Simulation summary

Task: estimate the B2GP-PLYP-D3(BJ)//ωB97X-D3(BJ) result for the polar dissociation of an isolated SbCl₂Br molecule to SbClBr⁺ and Cl⁻ by electron impact (remark: not checked against measurements).
Answer: thermochemical threshold energy at 0 K 7.94 eV

Q: What does ωB97M-V//ωB97X-D3(BJ) give for the electron-induced ion-pair dissociation of gaseous AlCl₃(NH₃) into NH₃⁺ and AlCl₃⁻ (remark: not checked against measurements)?
A: The thermochemical threshold energy at 0 K is 10.45 eV.

Task: estimate the CCSD(T)//ωB97X-D3(BJ) result for the gas-phase dissociative ionization e⁻ + SnH2(tBu) → SnH(tBu) + H⁺ + 2 e⁻ (remark: not checked against measurements).
Answer: thermochemical threshold energy at 0 K 15.63 eV

Task: estimate the PBE0-D3(BJ)//ωB97X-D3(BJ) result for the gas-phase dissociative electron attachment e⁻ + OsI4 → OsI3⁻ + I (remark: not checked against measurements).
Answer: thermochemical threshold energy at 0 K -0.85 eV

Q: What does B2GP-PLYP-D3(BJ)//ωB97X-D3(BJ) give for WH⁻ formation by electron attachment to gas-phase WHCl with loss of a neutral chlorine atom (remark: not checked against measurements; spin-contaminated)?
A: The thermochemical threshold energy at 0 K is 3.59 eV.

Q: What does B2GP-PLYP-D3(BJ)//ωB97X-D3(BJ) give for the gas-phase EI fragmentation of In(allyl) giving [allyl]⁺ + In + 2e⁻ (remark: not checked against measurements; a structure keeps a stray imaginary mode)?
A: The thermochemical threshold energy at 0 K is 9.95 eV.

Q: What does CCSD(T)//ωB97X-D3(BJ) give for the reaction AlH₂(OH)(g) + e⁻ → AlH₂⁻(g) + OH(g) (remark: not checked against measurements)?
A: The thermochemical threshold energy at 0 K is 4.47 eV.

Task: estimate the B2GP-PLYP-D3(BJ)//ωB97X-D3(BJ) result for the gas-phase ion-pair formation e⁻ + MoMe6 → MoMe5⁺ (rearranged) + CH3⁻ + e⁻ (remark: not checked against measurements).
Answer: thermochemical threshold energy at 0 K 7.73 eV

Q: What does PBE0-D3(BJ)//ωB97X-D3(BJ) give for gas-phase SiCl₃⁺ formation via e⁻ + Ga(SiCl₃)Cl₂ → GaCl₂ + SiCl₃⁺ + 2e⁻ (remark: not checked against measurements)?
A: The thermochemical threshold energy at 0 K is 10.71 eV.

Task: estimate the ωB97M-V//ωB97X-D3(BJ) result for the gas-phase dissociative electron attachment e⁻ + (CH2SiCl2)2 → C2H3Cl4Si2⁻ (SMILES Cl[Si]1(Cl)[CH][Si](Cl)(Cl)C1) + H (parent molecule: 1,1,3,3-tetrachloro-1,3-disilacyclobutane) (remark: not checked against measurements).
Answer: thermochemical threshold energy at 0 K 0.97 eV

Task: estimate the B2GP-PLYP-D3(BJ)//ωB97X-D3(BJ) result for the gas-phase ion-pair formation e⁻ + MoCl2(PMe3)2 → MoCl(PMe3)2⁺ + Cl⁻ + e⁻ (remark: not checked against measurements; a ground state's spin is unsure).
Answer: thermochemical threshold energy at 0 K 6.25 eV

Q: What does B2GP-PLYP-D3(BJ)//ωB97X-D3(BJ) give for the gas-phase dissociative ionization e⁻ + SnMe2Br2 → SnMeBr2⁺ + CH3 + 2 e⁻ (remark: not checked against measurements)?
A: The thermochemical threshold energy at 0 K is 10.33 eV.